Simulation summary

compound, symmetry, case, theory, result
zinc monoxide, -, two-dimensional crystal, GGA-PBE, mean 2D Young's modulus 52.74 N/m
HfGeTiSiO₈, I-4m2, -, HSE06, calculated lowest direct bandgap 2.716 eV
Nb₃N₂O₃, Cmc2₁, -, WC, density of states within about 0.4 eV of the Fermi energy 0.279 states/eV per atom
CdLaScO₄, I4mm, -, GGA-PBEsol, E_form -2.28 eV atom⁻¹